Computed values

C22H24La2O16 in P-1 was studied in r2SCAN+rVV10, where its formation energy equals -0.8 eV per atom.